Simulation summary

Ga2SnGeSe2 (R3m)
functional: SCAN+rVV10
formation energy from the elements: -0.30 eV per atom

Ba2OsBiO6 (R-3)
functional: mBEEF
remark: not the ground state
formation energy from the elements: -1.98 eV per atom

Pt5InSi (P4/mmm, #123)
functional: SCAN
remark: doubtful: it includes the strain energy of another functional's geometry
formation energy from the elements: -0.66 eV per atom

ScSb3S6 (R-3, #148)
functional: SevenNet-l3i5 (machine-learned potential)
formation energy from the elements: -0.61 eV per atom

Ga3AlAs3Sb (R3m, #160)
functional: r2SCAN
formation energy from the elements: -0.41 eV per atom

Mo4GeSn3 (P-43m, #215)
functional: PET-OMat-S (machine-learned potential)
formation energy from the elements: 1.49 eV per atom

In3GaS4 (Cmcm, #63)
functional: SevenNet-0 (machine-learned potential)
formation energy from the elements: -0.51 eV per atom

LaRhP (I41md, #109)
functional: r2SCAN+SOC
formation energy from the elements: -1.40 eV per atom